Crystal  Space group  System  Theory  Remark  Result
SiH3* dissociation into SiH2* + H* on ScSi(010) (Sc/Si termination, c < a < b setting)  -  -  RPBE//rev-vdW-DF2  not checked against measurements; the program warned about an electronic state  reaction energy for separately adsorbed reactants and products -0.03 eV
AlRu  Pm-3m, No. 221  interstitial S (S_i)  r2SCAN  not checked against measurements; may not be converged with the cell's size  formation energy above that of the most favorable S site, at the Ru-rich extreme where the formation energy of a native defect falls to zero 2.96 eV; formation energy above that of the most favorable S site, at the Al-rich extreme where the formation energy of a native defect falls to zero 2.01 eV; formation energy above that of the most favorable S site, for chemical potentials at the middle of their allowed range 2.48 eV
gas-phase DI channel e⁻ + SiH3(NC4H8) → 2e⁻ + SiH2(NC4H8)⁺ + H  -  ligand: pyrrolidino  B2GP-PLYP-D3(BJ)//ωB97X-D3(BJ)  not checked against measurements  0 K thermochemical threshold energy 9.75 eV
polar o-phase (Pca21) ZrO2 (011) film with 8 layers of metal ions and vacuum on both sides  -  polar axis along c, each face with 3 extra O in peroxide form per 38 Å² surface cell  r2SCAN+rVV10  not checked against measurements  effective coordination number (ECoN) of cation layer 7 from the positive polar face 6.7; effective coordination number (ECoN) of cation layer 8 from the positive polar face 7.2
TiN(111):NH (one NH in each N site of the next layer to grow)  -  tetrakis(dimethylamido)hafnium adsorbed, supercell area of 0.93 nm²  rev-vdW-DF2//r2SCAN+rVV10  not checked against measurements  molecular ΔE_ads (negative for binding) -0.78 eV
otherwise H-covered Si(001)-2×1 with rebonded SB steps  -  reaction SiF4(g) → SiF3* + F* (dissociative adsorption) at two neighbouring rebonded atoms at a step's foot (bare Si and bare Si), 4.73 nm² cell  transition-state theory on r2SCAN+rVV10  this method missed its lab check on barriers  log rate (base 10, s⁻¹ per free site) with the gas at 1 Torr as the initial state, at 400 °C 0.5; log rate (base 10, s⁻¹ per free site) with the gas at 1 Torr as the initial state, at 600 °C 1.0; log rate (base 10, s⁻¹ per free site) with the gas at 1 Torr as the initial state, at 800 °C 1.4; log rate (base 10, s⁻¹ per free site) with the gas at 1 Torr as the initial state, at 1000 °C 1.6
bixbyite O3Y2  -  complex of a N atom occupying an O lattice site and interstitial H (N_O–H_i), charge state 0  r2SCAN  such values missed their lab check, which had only other elements  Y 3d initial-state CLS (binding-energy scale, perfect-crystal reference) of one atom at a distance of 4.7 Å from the defect centre -0.04 eV; Y 3d initial-state CLS (binding-energy scale, perfect-crystal reference) of one atom at a distance of 4.8 Å from the defect centre -0.05 eV; Y 3d initial-state CLS (binding-energy scale, perfect-crystal reference) of one atom at a distance of 5.5 Å from the defect centre -0.05 eV
gas-phase reaction CoCp(CO)2 + C6H5OH → Co(OC6H5)(CO)2 + CpH  -  second reactant: a molecular model of a phenolic hydroxyl; surface modeled: an oxidised carbon mask, or a resist  ωB97X-D3(BJ)  a ground state's spin is unsure  newly formed Co–O bond distance in product 1 1.84 Å; MBO(Co–O) for the new bond in the first product 0.71; Hirshfeld charge of Co in the first product 0.23 e
a-SiO2 with an OH site density of 4.1 sites/nm²  -  reaction O-H* + Hf(OtBu)4 → O-Hf(OtBu)3* + tBuOH (Hf(OtBu)4 = tetrakis(tert-butoxo)hafnium) at a full inhibitor layer of (dimethylamino)trimethylsilane (bound by SiMe3(NMe2) + H* → SiC3H9* + C2H7N; 2.8 per nm²), supercell area of 1.45 nm²  r2SCAN+rVV10  not checked against measurements; one patch of a glass that a learned potential made; the slab has a lower form  reaction energy from the separated reactants to the separated products 0.92 eV
the gas-phase dissociative electron attachment e⁻ + AlMe2(GeH3) → AlMe(GeH3)⁻ + CH3  -  -  PBE0-D3(BJ)//ωB97X-D3(BJ)  not checked against measurements  0 K thermochemical threshold energy 1.94 eV
unsupported (111) nanosheet comprising 5 cationic layers of m-HfO2 (P21/c)  -  double-sided HF adsorption, 4 per side per 49 Å² cell  one-shot HSE06 on r2SCAN+rVV10 orbitals and geometries  this method missed its lab check; sensitive to the arrangement of H; the k-mesh can miss a band edge  ionization energy from the bulk VBM averaged over both surfaces 8.58 eV
wurtzite ZnO alloyed with Be at 25% of the cation sites  -  (0001) film, -3% biaxial strain, one Zn36Be12O48 SQS, single-domain  r2SCAN+rVV10  functionals disagree widely  clamped-ion piezoelectric stress constant e33 -0.71 C/m²; internal-strain term of e33 1.14 C/m²
amorphous phase of In-Ga-Zn-O with 1:3:6 cation stoichiometry  -  O atom (bonded to 1 In, 1 Ga and 1 Zn at 1.83 to 2.12 Å), sample 2, generated by quenching, no defect introduced  r2SCAN with semicore states  such values missed their lab check; a learned potential made the glass  ¹⁷O quadrupolar coupling constant C_Q 4.05 MHz
gas-phase reaction HN(CH3)2 + cyclo[NHSiH2NHSiH2] → CH3N(CH3)SiH2NHSiH2NH2  -  second reactant: a molecular model of a silazane ring of two Si; surface modeled: silicon nitride  transition-state theory with Eckart tunneling on PBE0-D3(BJ)//ωB97X-D3(BJ)  not checked against measurements; a structure keeps a stray imaginary mode  log₁₀ of the rate coefficient in cm³ molecule⁻¹ s⁻¹ at 100 °C in the high-pressure limit -18.5; log₁₀ of the rate coefficient in cm³ molecule⁻¹ s⁻¹ at 200 °C in the high-pressure limit -17.7; log₁₀ of the rate coefficient in cm³ molecule⁻¹ s⁻¹ at 300 °C in the high-pressure limit -17.1; log₁₀ of the rate coefficient in cm³ molecule⁻¹ s⁻¹ at 400 °C in the high-pressure limit -16.6
BH2N(C(CH3)(NCH3))(CH3)* on Rh(111)  -  -  r2SCAN+rVV10//rev-vdW-DF2  the same calculation in rev-vdW-DF2 missed its lab check; the slab's lower magnetic state isn't used  E_ads (negative if bound) -3.41 eV; E_f (vs. BH3(g), NH3(g), CH4(g), H2(g)) 0.37 eV
[In(CH2N5)(CH3N5)(OH)(H2O)3]⁺(aq)  -  octahedral, singlet, ligand bound by 2 ring N, protonated at ring N; ligand, in any protonation state: 5-aminotetrazolate  ωB97M-V/SMD//B3LYP-D4 with no outer waters  -  lowest Wiberg bond order from In to the ligand's ring N 0.36; highest Wiberg bond order from In to the ligand's ring N 0.41; In-OH bond order (Wiberg) 0.56; lowest In–OH2 Wiberg bond index 0.26; greatest In–Ow Wiberg index among the water ligands 0.28
gas-phase dissociative electron attachment e⁻ + Ge(iPr)Cl3 → GeCl3 + iPr⁻  -  -  r2SCAN-D4//ωB97X-D3(BJ)  not checked against measurements  0 K thermochemical threshold energy 3.24 eV
molybdenite (MoS2)  P63/mmc, No. 194  vacant S site (Va_S), 2H polytype, experimental lattice constants, charge state 0  r2SCAN  such values missed their lab check, which had only other elements  initial-state Mo 3d core-level binding-energy shift relative to the perfect crystal, averaged over 3 atoms 2.4 Å from the defect center -0.03 eV; initial-state S 2p core-level binding-energy shift relative to the perfect crystal, averaged over 6 atoms 3.1 Å from the defect center 0.01 eV; S 2p initial-state CLS (binding-energy scale, perfect-crystal reference) of one atom at a distance of 3.2 Å from the defect centre -0.10 eV; initial-state S 2p core-level binding-energy shift relative to the perfect crystal, averaged over 3 atoms 3.6 Å from the defect center -0.01 eV; initial-state Mo 3d core-level binding-energy shift relative to the perfect crystal, averaged over 2 atoms 3.9 Å from the defect center 0.02 eV; Mo 3d initial-state CLS (binding-energy scale, perfect-crystal reference) of one atom at a distance of 4.0 Å from the defect centre 0.02 eV
InGaZnO4 (amorphous, 6.9 surface OH per nm²)  -  O atom (in Cl2HOZr; bonded to H and Zr, and to In of the surface) of the adsorbed product of the step O-ZrCl3* + H2O → O-ZrCl2(OH)* + HCl (earlier: ZrCl4 binds at O-H and loses Cl as HCl), θ = 0.86 nm⁻²  r2SCAN ΔSCF on r2SCAN+rVV10 geometries  not checked against measurements; one small patch, and a learned potential made the glass; the surface is metastable, as it has a lower form; the product may have lower forms  EB(O 1s) − EB(O 1s of O bonded to 2 H in gas-phase H2O) -3.72 eV; O 1s XPS shift due to initial-state effects, relative to O with 2 bonded H neighbors in H2O vapor -0.49 eV; final-state relaxation contribution to the O 1s chemical shift from oxygen bonded to 2 hydrogen atoms in the free H2O molecule -3.23 eV
monoclinic (P21/c) HfO2 with Si on 12.5% of the cation sites  -  stress-free, one quasi-random Hf28Si4O64 cell  HSE06  not checked against measurements; the monoclinic phase is strongly distorted  pseudocubic lattice parameter, shortest axis 5.052 Å; bpc (apc ≤ bpc ≤ cpc) 5.087 Å; longest pseudocubic lattice parameter 5.340 Å
rutile GeO2  -  vacant Ge site (Va_Ge), charge -3, spin 1/2, about C1 symmetry, nucleus: Ge with 6 O at 1.76 to 1.98 Å, 4.33 Å from the atom with the most spin  PBEsol on HSE06 geometries  the isotropic part lacks core polarization  ⁷³Ge Fermi contact hyperfine interaction 2.07 MHz; b(⁷³Ge) (hyperfine tensor with A∥ = a + 2b) 0.01 MHz
Zr5Sb3P  P63/mcm  r2SCAN structure  LAK  -  ballistic conductance per unit area across the (0001) plane 0.441 ×10¹⁵ S/m²; ballistic conductance per unit area across the (10-10) plane 0.335 ×10¹⁵ S/m²; ballistic conductance per unit area across the (11-20) plane 0.337 ×10¹⁵ S/m²; ballistic conductance per unit area across the (10-11) plane 0.407 ×10¹⁵ S/m²
one Mn atom on free-standing monolayer 1T-PtSe2 with one Se vacancy in the upper face  -  where it lands from above, in a periodic sheet of 47 atoms  r2SCAN+rVV10  -  absolute HOMO level on the vacuum scale, atom side -5.59 eV; lowest unoccupied molecular orbital (LUMO) energy with respect to the vacuum on the atom's side of the sheet -4.41 eV
elementary step MoCl5* → MoCl4* + Cl* on C2H5-covered Mo(110) with 3.6 preadsorbed C2H5 per nm²  -  A = 1.12 nm²  r2SCAN+rVV10//rev-vdW-DF2  the same calculation in rev-vdW-DF2 missed its lab check on clean surfaces' barriers; the layer rearranges into a higher form than its reference, and a lower one may exist; it may split as it lands; only an estimate, as no saddle converged; further bonds break past the saddle  reaction barrier measured from the adsorbed reactant 0.15 eV
CSi  P63mc, No. 186  Bi_Si at the (0001) double Shockley stacking fault (2SSF) of type (6,2), polytype 4H, Zhdanov numbers along the outward normal of the Si face, net charge +1  r2SCAN (VASP)  not checked against measurements; uncertain by about 0.01 eV from the potential step across the fault  segregation energy (on the site nearest the fault plane, negative if bound, from the bulk's hexagonal site, from the side of the polar fault on which the guest's energy is lower) 0.137 eV; segregation energy (on the lowest site near the fault, negative if bound, from the bulk's hexagonal site, from the side of the polar fault on which the guest's energy is lower) 0.070 eV
amorphous Ga-Zn-O with Ga:Zn = 1:5  -  Zn atom (bonded to 3 O; 3.76 Å from the defect) at interstitial H (charge +1; as a hydroxyl; nearest metals Ga at 2.3 Å, Zn at 2.6 Å, Ga at 2.7 Å, Zn at 2.9 Å and Zn at 3.1 Å)  LAK on r2SCAN geometries  such values missed their lab check; a learned potential made the glass  ⁶⁷Zn quadrupole coupling constant (C_Q) 49.8 MHz
anatase (O2Ti)  -  interstitial Cl (Cl_i)  r2SCAN with HSE06 band edges  a lower state may be missing; such peaks were too low in GaN  luminescence peak if a centre of charge -1 captures a hole radiatively 0.93 eV
cleavage of the PdO–OH bond in gas-phase PdO(OH)  -  -  PBE0-D3(BJ)//ωB97X-D3(BJ)  not checked against measurements  BDE at 0 K 2.74 eV
Nb(CH3O)4 adsorbed on Si-terminated NbSi2(10-12)  -  -  rev-vdW-DF2  this method missed its lab check; some starts fell apart, so it may be short-lived  energy of formation from Nb(s), CH4(g), H2O(g) and H2(g) -0.20 eV
reaction of HF with Ge(OH)3(NHGeH3) in water to give GeH3(NH2) and GeF(OH)3  -  1 M in pure H2O, no dissociation, no explicit solvent waters  ωB97M-V/C-PCM//B3LYP-D4  checked against only a few measurements  ΔrG(25 °C) -36.1 kJ/mol
amorphous phase of In-Ga-Zn-O with 1:2:1 cation stoichiometry  -  Ga atom (with a share of the trapped electrons; neighbours O at 1.88, 1.92 and 2.06 Å; nearest metal Ga at 2.61 Å; 1.63 Å from the defect) at an O vacancy (charge 0; the missing O was bonded to 3 Ga; nearest metals Ga at 1.6 Å, Ga at 1.8 Å, Ga at 2.4 Å, Zn at 2.7 Å and Ga at 3.5 Å)  r2SCAN  such values missed their lab check; a learned potential made the glass  ⁷¹Ga quadrupolar coupling constant C_Q 27.6 MHz; ηQ 0.84
decomposition of adsorbed Sc(CH3C(CH2)CH3)Cl2 to adsorbed ScCl2 and CH3C(CH2)CH3 species on the Al/Sc-terminated (111) surface of Al3Sc  -  -  r2SCAN+rVV10//rev-vdW-DF2  this method puts whole depositions too far uphill  reaction energy for separately adsorbed reactants and products 0.46 eV